Q: What does PBEsol give for configuration 489986 of the −1 charge state of the defect formed in silicon by removing 3 host atom(s) and introducing 2 boron atom(s)?
A: The energy referenced to the starting point is -0.24 eV.